Computed values

Within PBEsol, Ge substituting for Sb in La2Sb (I4/mmm) (under +1.6% of biaxial strain in the (001) plane, 25% Ge) is found to have a D(E) averaged from about 0.4 eV below to about 0.4 eV above EF of 1.177 states/eV per atom.

Within r2SCAN, Sb substituting for Si (site 5 of 5) in Si5Ge2Sn3 (Cm) (10% Sb) is found to have a D(E) averaged from about 0.4 eV below to about 0.4 eV above EF of 0.168 states/eV per atom.

Si7C (R3) was studied in r2SCAN, where its D(E) averaged from about 0.4 eV below to about 0.4 eV above EF equals 0.111 states/eV per atom.

P substituting for Ge (site 3 of 3) in SnSi5C3Ge3 (P3m1) (1 in 9) was studied in GFN1-xTB (tight binding), where its D(E) averaged from about 0.4 eV below to about 0.4 eV above EF equals 0.121 states/eV per atom.

LuGa3 (Pm-3m) was studied in PBE (remark: doubtful: the k-mesh, or the interpolation on it, may be too coarse), where its D(E) averaged from about 0.4 eV below to about 0.4 eV above EF equals 0.350 states/eV per atom.

Within WC, CuO (P42/mmc) is found to have a D(E) averaged from about 0.4 eV below to about 0.4 eV above EF of 0.564 states/eV per atom.

Within PBEsol, Pa-site Y in NaCl-type PaN (1/27 substitution) is found to have a D(E) averaged from about 0.4 eV below to about 0.4 eV above EF of 0.749 states/eV per atom.

Within PBE, N-site C (next to 3 In and 3 Ti) in trigonal In1 N3 Ti2 (P3̄m1, #164) (1/12 substitution) is found to have a D(E) averaged from about 0.4 eV below to about 0.4 eV above EF of 0.281 states/eV per atom.

A neutral Pt interstitial in 1T-PtTe₂ (periodic cell with 27 atoms) was studied in LDA, where its D(E) averaged from about 0.4 eV below to about 0.4 eV above EF equals 0.436 states/eV per atom.

C-site P (next to 4 Mo and 2 W) in orthorhombic ordered W₀.₅Mo₀.₅C (Pmm2, #25) (6.25% P substitution) was studied in PBEsol, where its D(E) averaged from about 0.4 eV below to about 0.4 eV above EF equals 0.178 states/eV per atom.

Pb substituting for Ti in ZrTiN2 (R-3m) (1 in 7) was studied in r2SCAN, where its D(E) averaged from about 0.4 eV below to about 0.4 eV above EF equals 0.360 states/eV per atom.

Within LDA, P-site Ge in hexagonal Al2 Ba1 P2 (P6₃/mmc, #194) (25% Ge substitution) is found to have a D(E) averaged from about 0.4 eV below to about 0.4 eV above EF of 0.301 states/eV per atom.

A substitutional Zr dopant in tetragonal La (I4/mmm, #139) (1/36 substitution) was studied in PBE, where its D(E) averaged from about 0.4 eV below to about 0.4 eV above EF equals 1.524 states/eV per atom.

Within LDA, Si4Ge3C (P-43m) is found to have a D(E) averaged from about 0.4 eV below to about 0.4 eV above EF of 0.081 states/eV per atom.

orthorhombic Ge2 Si2 Ti1 V1 (F222, #22) was studied in PBE, where its D(E) averaged from about 0.4 eV below to about 0.4 eV above EF equals 0.409 states/eV per atom.

Within r2SCAN+rVV10, MoAu (R-3m) is found to have a D(E) averaged from about 0.4 eV below to about 0.4 eV above EF of 1.328 states/eV per atom.